C2H6 adsorbed on amorphous Si3N4 with 4.3 NH2 and 4.3 NH per nm², coverage 0.86 per nm², intact by RPBE-D3//r²SCAN+rVV10 (remark: not checked against measurements; one small patch, and a learned potential made the glass; the surface is metastable, as it has a lower form) → adsorption energy (negative if bound) -0.33 eV
CH3Cl adsorbed on the Mo (110) facet by rev-vdW-DF2 (remark: this method missed its lab check) → adsorption energy E_ads (negative = bound) -0.71 eV, formation energy w.r.t. CH4(g) + HCl(g) + H2(g) 0.14 eV
aniline adsorbed on Si(100)-(2×1), with one F on each dimer atom, coverage 0.85 per nm², intact by r²SCAN+rVV10 (remark: not checked against measurements) → adsorption energy (negative if bound) -0.55 eV
H2O2/a-SiO2 (dried surface, strained exposed Si, 1.4 free OH nm⁻²), coverage 0.69 per nm², intact by HSE06-D3//r²SCAN+rVV10 (remark: the same calculation in r2SCAN+rVV10 missed its lab check; one small patch, and a learned potential made the glass; the surface is metastable, as it has a lower form) → adsorption energy (negative if bound) -1.01 eV
Zr(OMe)4 adsorbed on hydroxylated α-Al2O3(0001), with 15.3 bridging OH per nm², coverage 0.73 per nm², intact by HSE06-D3//r²SCAN+rVV10 (remark: not checked against measurements; counts from the monomer, though the vapour can be largely dimers) → adsorption energy (negative if bound) -1.94 eV
Hf(NMe2)4 adsorbed on hydroxylated monoclinic HfO2(001), with 7.6 bridging OH per nm², coverage 0.95 per nm², intact by RPA+rSE@PBEsol//r²SCAN+rVV10 (remark: not checked against measurements; at best metastable, as a reacted form is lower in r2SCAN+rVV10) → adsorption energy (negative if bound) -2.72 eV
NbCl5 adsorbed on Ru(0001) bearing a monolayer H overlayer in fcc hollows, coverage 0.99 per nm², intact by r²SCAN+rVV10 (remark: not checked against measurements) → adsorption energy (negative if bound) -0.62 eV
Hf(OMe)4 adsorbed on bare TiN(100), coverage 0.86 per nm², intact by vdW-DF2 (remark: the same calculation in r2SCAN+rVV10 missed its lab check; counts from the monomer, though the vapour can be largely dimers) → adsorption energy (negative if bound) -2.85 eV
EtOH adsorbed on Si0.5Ge0.5(100)-(2×1), with one H on each dimer atom, coverage 0.82 per nm², intact by RPA@PBEsol//r²SCAN+rVV10 (remark: not checked against measurements; one random arrangement of the alloy) → adsorption energy (negative if bound) -0.25 eV